DFT results

* CH3N(CH3)CHC(CH2)O adsorbed on Ni/Si-terminated NiSi(010) (axes b < a < c): rev-vdW-DF2 longest C–N bond in the adsorbed species 1.50 Å